DFT results

| Crystal | Symmetry | Functional | Result |
|---|---|---|---|
| MoPd6Ga | P4/mmm | r²SCAN | V$_{zz}$(Ga) 0.30 ×10²¹ V/m²; electric field gradient asymmetry η at the gallium nucleus 0.00; size of the Ga NMR quadrupolar coupling C$_{Q}$ 1.24 MHz; highest Ga NQR frequency 0.618 MHz |
| La$_{3}$NBr$_{6}$ | #61 | r²SCAN+rVV10 | V$_{zz}$(N) 0.65 ×10²¹ V/m²; electric field gradient asymmetry η at the nitrogen nucleus 0.50; size of the N NMR quadrupolar coupling C$_{Q}$ 0.323 MHz; highest N NQR frequency 0.283 MHz |
| C14H13CuN5O2 | P-1 | r²SCAN+rVV10 | V$_{zz}$(Cu) 2.71 ×10²¹ V/m²; electric field gradient asymmetry η at the copper nucleus 0.39; size of the Cu NMR quadrupolar coupling C$_{Q}$ 14.4 MHz; highest Cu NQR frequency 7.38 MHz |
| Sc$_{2}$Pd$_{2}$Ge | #15 | r²SCAN | V$_{zz}$(Sc) -2.31 ×10²¹ V/m²; electric field gradient asymmetry η at the scandium nucleus 0.46; size of the Sc NMR quadrupolar coupling C$_{Q}$ 12.3 MHz; highest Sc NQR frequency 2.57 MHz; V$_{zz}$(Pd) 12.5 ×10²¹ V/m²; electric field gradient asymmetry η at the palladium nucleus 0.58 |